First-principles data

1. HfNbCN [P-6m2]: BLYP computed bandgap 0.00 eV
2. magnesium telluride [R-3m], +2% strain along [11-20], no Poisson relaxation: DSH computed bandgap 3.36 eV; vs lab value: unstrained MgTe (phase not stated): band gap = 3.49 eV
3. Ti4PtLi [P4/mmm]: PBEsol+DMFT computed bandgap 0.00 eV
4. alpha-Bi2SeO5, (001)-plane biaxial strain: +3%: LDA computed bandgap 2.79 eV
5. LiAgCu [Imm2], on the lattice of AuAgCu: HSE06 computed bandgap 0.00 eV
6. Nb5In [P4/mmm], (001)-plane biaxial strain: +2.4%: PBEsol computed bandgap 0.00 eV
7. LaAg2SnGe [I4mm]: HSE06 computed bandgap 0.00 eV
8. YAgSSe [Cmm2]: HSE06 computed bandgap 1.88 eV